| Formula | Space group | System | Functional | Remark | Result |
|---|---|---|---|---|---|
| Ti$_4$Co$_{25}$ (100) | I-43m | - | r²SCAN | - | E$_{surf}$ 2.42 J/m^2 |
| L11 NiCu | - | - | revTPSS | the magnetic order is undecided | max. atomic moment 0.21 μB; saturation magnetic polarisation J$_s$ 0.00 T; abs(P(E$_F$)) 0.00 %; min(E$_{non}$-FM) − E$_{FM}$ -1 meV per magnetic atom |
| Y$_3$Co$_2$Ge$_3$ | Cmcm | - | r²SCAN | - | formation energy from the elements -0.73 eV atom⁻¹ |
| Li2Pd2Si | Fddd | - | r²SCAN+rVV10 | - | computed E$_{gap}$ 0.00 eV |
| palladium(II) oxychloride (Pd$_2$OCl$_2$) | I4$_1$/amd | - | HSE06 | - | computed E$_{gap}$ 2.49 eV |
| Na3Pd2O4 | Cmcm | - | r²SCAN | - | density 4.52 g/cm³; decomposition energy ΔE$_d$ (compound minus competing phases) 68 meV/atom; cohesive energy per atom 3.64 eV atom⁻¹ |
| YNi$_5$Ge$_3$ | Pnma | - | r²SCAN | - | bulk modulus K 160 GPa |
| Y3Sb2Te | P-3m1 | - | r²SCAN | - | cell volume per atom 29.8 Å3/atom |
| Hf$_5$ZrN$_5$ (201) | C2/m | - | r²SCAN | - | E$_{surf}$ 2.04 J/m^2 |
| Y$_3$Pd$_2$In$_3$ (10-10) | P-62m | - | r²SCAN | - | WF 3.82 eV |
| SmInS$_3$ | Pnma | - | HSE06 | 4f levels left out | computed direct band gap 1.91 eV |
| NaCd$_4$P$_3$ | R-3m | - | AMSET without the carriers' screening of phonons (r²SCAN's bands fitted to HSE06's, with spin-orbit coupling) | - | polar optical phonon (POP) fraction of intrinsic electron scattering at 900 K 97 %; thermoelectric power factor (PF) anisotropy ratio, best/worst axis, with electron doping optimised for the best axis (AMSET, T = 900 K) 11.5; peak n-type thermoelectric power factor S²σ at 900 K along the most favorable axis, from AMSET 10.3 μW/(cm K²); electrical conductivity σ calculated with AMSET for 10¹⁹ cm⁻³ electron doping at 900 K 108 S/cm; AMSET-calculated mobility at 900 K for an electron concentration of 10¹⁹ cm⁻³ 67 cm²/Vs |
| Ti3O3N2 | Cmcm | - | r²SCAN | - | density 3.99 g/cm³; decomposition energy ΔE$_d$ (compound minus competing phases) 14 meV/atom; cohesive energy per atom 6.62 eV atom⁻¹ |
| Cs2Li2As | I4/mmm | - | r²SCAN, from the optical spectrum | - | ω$_p$,intra 1.72 eV |
| La$_3$ZnO | Imma | - | isotropic Eliashberg theory in r²SCAN | - | superconducting critical temperature T$_c$ (isotropic Migdal–Eliashberg, r2SCAN) 2.5 K |
| Ir$_2$AuBe$_3$ | P4/mmm | - | r²SCAN | - | ρ$_{ph}$(300 K) along the best-conducting direction (r2SCAN) 4.16 μΩ cm; resistivity anisotropy ρ$_{max}$/ρ$_{min}$ (r2SCAN) 1.72; Ziman resistivity ρ$_e$-ph at T = 77 K (r²SCAN) 0.71 μΩ cm; phonon-limited temperature coefficient of resistivity α (r2SCAN, 300 K) 0.400 % per K; r2SCAN Drude scattering time τ at 300 K 23.0 fs; intraband plasma energy at the r2SCAN level 6.63 eV |
| CaGe4O9 | C2 | - | HSE06 | - | computed direct band gap 5.10 eV; computed band gap including spin-orbit coupling 5.10 eV |
| Al$_2$Si$_2$O$_7$ | C2/c | - | r²SCAN+rVV10 | - | phononic thermal conductivity κ$_{ph}$ parallel to the crystallographic a axis at 300 K from the BTE at the r2SCAN level 20.61 W/(m K); phonon thermal conductivity along b at 300 K from r²SCAN Boltzmann transport calculations 20.75 W/(m K); phonon thermal conductivity along the c axis at 300 K from r2SCAN Boltzmann transport calculations 23.64 W/(m K); thermal-conductivity-weighted median phonon mean free path at 300 K from r2SCAN BTE calculations 136.3 nm; mean κ$_{lat}$ at 300 K with no phonon–isotope scattering (r2SCAN phonon BTE) 21.85 W/(m K); τ$_{4ph}$⁻¹/τ$_{tot}$⁻¹ for heat-carrying modes (r2SCAN-BTE, T = 300 K) 7.3 % |
| actinium oxyfluoride (AcOF) | F-43m | (110) face | r²SCAN | - | ionization potential 4.34 eV |
| KCdAs | P4/nmm | - | r²SCAN+rVV10 | - | density 4.65 g/cm³; decomposition energy ΔE$_d$ (compound minus competing phases) -116 meV/atom; cohesive energy per atom 2.33 eV atom⁻¹ |
| ordered CuIn$_{0.5}$Al$_{0.5}$S$_2$ | I-42m | temperature: 300 | r²SCAN | - | maximum directional lattice thermal conductivity at 300 K from the Boltzmann transport equation with r2SCAN 7.20 W/(m K); mean κ$_{lat}$ at 300 K with no phonon–isotope scattering (r2SCAN phonon BTE) 6.86 W/(m K); τ$_{4ph}$⁻¹/τ$_{tot}$⁻¹ for heat-carrying modes (r2SCAN-BTE, T = 300 K) 15.3 %; thermal-conductivity-weighted median phonon mean free path at 300 K from r2SCAN BTE calculations 216.4 nm; phononic thermal conductivity κ$_{ph}$ parallel to the crystallographic a axis at 300 K from the BTE at the r2SCAN level 7.20 W/(m K); phonon thermal conductivity along b at 300 K from r²SCAN Boltzmann transport calculations 7.20 W/(m K) |
| Y4AlSe3 | Pm-3m | - | r²SCAN | - | net magnetic moment μ 0.00 Bohr magnetons per atom |
| ZrRhGe | Pnma | - | r²SCAN, from the Fermi surface | - | average plasma frequency 2.94 eV |
| LuPaO$_4$ | P4/mmm | - | HSE06 | - | formation energy from the elements -3.84 eV atom⁻¹ |
| Ti3AlO | Cmcm | - | r²SCAN | - | shear elastic modulus 88 GPa; Young's modulus (Y) 223 GPa |
| theta-copper dialuminide | I4/mcm | - | r²SCAN | - | phonon-limited resistivity at 300 K along the most conductive direction (r2SCAN, with any spin-orbit correction) 5.42 μΩ cm |
| PdCrSbO$_6$ (110) | P4$_2$nm | - | r²SCAN+U | - | ionization potential 7.03 eV |
| rock-salt MgS | Fm-3m | - | AMSET without the carriers' screening of phonons (r²SCAN's bands fitted to HSE06's, with spin-orbit coupling) | - | AMSET-calculated hole mobility μ$_h$ at 900 K 2 cm²/Vs; maximum p-type power factor at 900 K from AMSET 13.8 μW/(cm K²); Seebeck coefficient calculated with AMSET at 900 K and a hole concentration of 10¹⁹ cm⁻³ 576 μV/K; ZT_max (p-type, T = 900 K, κ$_{ph}$ assumed) 0.78; second-best-axis μ$_p$ at 900 K computed with AMSET 2 cm²/Vs; intrinsic hole–polar-phonon scattering rate at 900 K 618.2 per ps |
| Co2Si3 | P-4c2 | - | r²SCAN | - | cell volume per atom 11.9 Å3/atom |
| TaPd$_2$ | Immm | - | r²SCAN | - | formation energy from the elements -0.46 eV atom⁻¹ |
| Mn$_5$(AsO$_4$)$_3$Cl | P6$_3$/m | - | r²SCAN+U | - | bulk modulus K 102 GPa |
| NaAlPH | P6$_3$mc | - | HSE06 | - | computed direct band gap 3.79 eV |